Computed values

Q: What does DFT-r2SCAN give for trigonal Ba<sub>6</sub>PtRu<sub>2</sub>O<sub>12</sub>Cl<sub>2</sub> (P-3m1)?
A: The √⟨u²⟩ per Cartesian component for Ba at 298 K is 0.100 Å, the √⟨u²⟩ per Cartesian component for Pt at 298 K is 0.073 Å, the √⟨u²⟩ per Cartesian component for Ru at 298 K is 0.080 Å, the √⟨u²⟩ per Cartesian component for O at 298 K is 0.110 Å and the √⟨u²⟩ per Cartesian component for Cl at 298 K is 0.168 Å.